Formula & Space group & Functional & Remark & Formation energy [eV per atom] \\
\hline
Zr4NbGa3 & I4/mmm & SG4 & - & -0.5 \\
dysprosium ruthenium silicide (DyRu2Si2) & #139 & PET-OMat-S (machine-learned potential) & - & -0.9 \\
barium zirconium silver oxide (Ba4ZrAgO8) & #65 & PBEsol & - & -2.4 \\
Eu2CN2O2 & P-3m1 & SevenNet-0 (machine-learned potential) & - & -1.7 \\
Pt5GeP & P4/mmm & r2SCAN & - & -0.3 \\
LuFeGa5 & P4/mmm & r2SCAN & doubtful: it includes the strain energy of another functional's geometry & -0.3 \\
Sr2CuSO6 & #87 & r2SCAN & - & -1.9 \\
CdHg4Se3STe & #20 & PBEsol+D3(BJ) & doubtful: it includes the strain energy of another functional's geometry & -0.2 \\
barium iridium copper oxide (Ba2IrCuO6) & #87 & MACE-MPA-0 (machine-learned potential) & - & -1.7 \\
samarium chromium germanide (Sm3Cr4Ge4) & #71 & PBE & - & -0.3 \\
calcium hafnium chromium oxide (Ca3HfCrO7) & #107 & WC & doubtful: it includes the strain energy of another functional's geometry & -3.0 \\
Ga5N2PAs2 & #160 & MACE-MPA-0 (machine-learned potential) & - & -0.2 \\